rev-vdW-DF2 gives a neutral Sb-on-Tl antisite (site 1 of 2) in TlSbSe2 (P1) (32-atom cell, from the pure elements) (remark: doubtful: it includes the strain energy of another functional's geometry) a ΔE_f of 1.4 eV. HSE gives Zn-site Al (6-fold site) in rhombohedral copper zinc oxide Cu2ZnO4 (R3m, rhombohedral) (1-in-4 replacement) a mean density of states in a window of roughly ±0.4 eV centred on E_F of 0.287 states/eV per atom. LDA predicts that Al-site Zn (next to 2 Al, 3 Mg and 6 Zr) in hexagonal intermetallic MgZrAl (P-62m, hexagonal) (1-in-9 replacement) has a mean density of states in a window of roughly ±0.4 eV centred on E_F of 0.605 states/eV per atom. r²SCAN predicts that a (100)-oriented surface of tetragonal lanthanum cobalt telluride La4CoTe2 (I4/mmm, tetragonal) (7.3 Å thick layer) has an average distance from each atom to its closest neighbor of 2.897 Å, a film thickness measured between the outermost atomic centers of 5.646 Å and a shortest interatomic contact of 2.392 Å. HSE12 gives a neutral Rh interstitial in YRhPtSi2 (I-4m2) (25-atom cell) a mean density of states in a window of roughly ±0.4 eV centred on E_F of 0.303 states/eV per atom. HSE predicts that tetragonal intermetallic TiW2Al5 (P4/mmm, tetragonal) has a mean density of states in a window of roughly ±0.4 eV centred on E_F of 0.432 states/eV per atom. r²SCAN gives a neutral vacant Nb site in rhombohedral Rb3NbSeTe3 (R3m, rhombohedral) (32-atom supercell) a mean outward relaxation of the nearest neighbours around the defect of -0.539 Å and a maximum atomic displacement in the host lattice of 2.447 Å. HSE predicts that a neutral vacant Al site (next to 6 Al, 3 Co, 3 Ir and 2 Pt) in monoclinic intermetallic Ir2Co2PtAl5 (C2/m, monoclinic) (30-atom supercell) has a mean density of states in a window of roughly ±0.4 eV centred on E_F of 0.277 states/eV per atom. WC gives Ge-site As in tetragonal hafnium palladium germanide Hf2PdGe2 (P4/mbm, tetragonal) (1-in-12 replacement) a mean density of states in a window of roughly ±0.4 eV centred on E_F of 0.413 states/eV per atom. GGA-PBEsol gives Ca4AlSn3 (I4/mcm) a mean density of states in a window of roughly ±0.4 eV centred on E_F of 0.291 states/eV per atom, a VRH shear modulus G of 26.26 GPa, a modulus of elasticity (Hill average) of 65.33 GPa, an elastic stiffness constant C11 of 72.66 GPa, an elastic stiffness constant C12 of 35.27 GPa and an elastic stiffness constant C13 of 18.42 GPa. r²SCAN+D3(BJ) predicts that a (11-20)-oriented surface of hexagonal SrHOBr (P6_3mc, hexagonal) (10.4 Å thick layer) has a calculated direct band gap of 4.895 eV. GGA-PBEsol predicts that the (110) surface of SrSn4 (Cmcm) (4.6 Å film) has a WF of 3.3 eV.